- CuPd3Ni4 (space group P4mm, no. 99): r2SCAN formation energy 0.01 eV per atom
- CaGeO4 (space group P2_1/c, no. 14): r²SCAN+rVV10 magnetic moment 0.00 μB per atom
- AgGeSiTe4 (space group Pbcm): r²SCAN+rVV10 theoretical band gap 0.19 eV
- HoB3O6 (space group R-3, no. 148): r²SCAN+rVV10 (remark: 4f moments left out) net moment of a free layer 0 μB per nm²
- Sr2CuNiCoFeN4 (space group P1): r2SCAN formation energy -0.35 eV per atom
- AlSi3C3N (space group P3m1): r2SCAN magnetic moment 0.00 μB per atom
- Pd2SeS (space group P4_2/m, no. 84): r²SCAN+rVV10 density 7.29 g/cm³, energy above competing phases 7 meV/atom, cohesive energy 4.09 eV/atom, states at Fermi level 0.02 per eV per atom
- Nb4In5Sn3 (space group Amm2): r2SCAN magnetic moment 0.00 μB per atom
- Pt3S2 (space group R32, no. 155): r²SCAN+rVV10 volume 16.9 Å³ per atom
- SnCr2Se5 (space group C2/m, no. 12): r²SCAN+rVV10 formation energy -0.68 eV per atom
- OsZr3B4 (space group Pmmm, no. 47): r²SCAN, at 300 K with vibrations volume at 300 K with vibrations by r2SCAN 12.23 Å³ per atom
- PdSi3 (space group P31m, no. 157), nonmagnetic calculation: r2SCAN density 4.36 g/cm³, cohesive energy 4.69 eV/atom, states at Fermi level 0.204 per eV per atom
- Co2CN3 (space group P-4m2, no. 115): r2SCAN formation energy 0.15 eV per atom
- Al12VY3C12 (space group P-3m1, no. 164): r2SCAN magnetic moment 0.00 μB per atom
- Sc3AsSe6 (space group C2/c, no. 15): r²SCAN+rVV10 formation energy -1.49 eV per atom
- (112) PdFeKF6 surface (space group I4/mmm, no. 139): r²SCAN+U surface energy 0.64 J/m²
- NbInBiTe5 (space group P1, no. 1): r²SCAN+rVV10 density 6.61 g/cm³, energy above competing phases 38 meV/atom, cohesive energy 3.44 eV/atom, states at Fermi level 0.17 per eV per atom
- RuReO4 (space group P21): r2SCAN volume 10.7 Å³ per atom
- Ag2TlIO6 (space group R-3, no. 148): r²SCAN+rVV10 shear modulus 36 GPa, Young's modulus 98 GPa
- Ge6Sb (space group R-3m, no. 166), start: HSE06: G0W0@HSE06 with spin-orbit coupling margin of the class by G0W0 0.53 eV, inversion energy by G0W0 (negative if inverted) 0.53 eV
- LiLuO2 (space group I41/amd): r2SCAN density 7.46 g/cm³, energy above competing phases 8 meV/atom, cohesive energy 6.03 eV/atom
- Al8Fe4Hf (space group I4/mmm, no. 139): r2SCAN largest atomic moment 1.85 μB, magnetisation 0.40 T, size of the spin polarisation at Fermi level 12 %, lead of parallel spins over the best other order 8 meV per magnetic atom
- NiLa2N3 (space group Immm, no. 71): r2SCAN density 7.12 g/cm³, cohesive energy 5.50 eV/atom, states at Fermi level 0.231 per eV per atom
- IrSc2O5 (space group Cm, no. 8): HSE06 formation energy -2.56 eV per atom
- ScTa6Ge (space group P-1): r2SCAN volume 18.5 Å³ per atom
- Al16Os7Sc6 (space group Fm-3m, no. 225): r2SCAN density 7.18 g/cm³, energy above competing phases 3 meV/atom, cohesive energy 5.43 eV/atom, states at Fermi level 0.44 per eV per atom
- Mg4In2O8 (space group P2_1/c, no. 14): r2SCAN magnetic moment 0.00 μB per atom
- ZrMoO4 (space group P21/c): r2SCAN volume 11.4 Å³ per atom
- Ag2IrWO6 (space group P-1): r2SCAN formation energy -1.22 eV per atom
- CuZnCoFeS4 (space group P-421m): r²SCAN+rVV10 largest atomic moment 3.46 μB, magnetisation 0.00 T, lead of parallel spins over the best other order -229 meV per magnetic atom
- AuNi2 (space group P-1, no. 2): r2SCAN formation energy 0.08 eV per atom
- GaV6Ti (space group F4_132, no. 210): r2SCAN density 6.27 g/cm³, energy above competing phases 71 meV/atom, cohesive energy 4.53 eV/atom, states at Fermi level 1.06 per eV per atom